formula, space group, functional, result
Ga8Al8GeSi3Sb8Te4, P222, G0W0 with spin-orbit coupling, calculated band gap 1.43 eV
Zr3AlGe2Si3, Cmcm, r2SCAN meta-GGA, shear modulus 91 GPa; Young's modulus 219 GPa